First-principles data

Compound, System, Functional, Length of the shortest adsorbate-to-surface As-Ru bond [angstrom], Largest change in As-H bond length on adsorption [angstrom]
"AsH3 adsorbed on Ru(0001), with a full layer of H in fcc hollows", "coverage 0.99 per nm², intact", r2SCAN+rVV10, 2.51, -0.009